Computed values

At the DFT (PBEsol) level, Mn3FeNi2Al6 (space group Cmmm) shows an excess enthalpy over a mechanical mixture of P4/mmm MnFeAl2 and P4/mmm MnNiAl2 of -3.832 meV atom⁻¹, a Hill-averaged Poisson ratio of 0.253, an isotropic aggregate VP of 7.040 km s⁻¹, a transverse wave speed cT in a polycrystalline solid of 4.048 km s⁻¹ and a Debye temperature (elastic) of 583.3 K.